Computed values

Crystal  System  Theory  Remark  Initial-state O 1s binding-energy shift (relative to its element's mean in the defect-free film) [eV]  Initial-state O 1s binding-energy shift (relative to the same atom without the defect) [eV]
amorphous InGaZnO4 (cooled at 270 K/ps)  O atom (bonded to 2 In and 1 Ga; 3.29 Å from the defect) at an O vacancy (charge 0; the missing O was bonded to 2 Ga and 1 Zn; nearest metals Zn at 1.6 Å, Ga at 1.8 Å, Ga at 1.8 Å, Zn at 3.2 Å and In at 3.4 Å)  r²SCAN  not checked against measurements; a learned potential made the glass; with the core hole its sign may differ  -0.22  0.03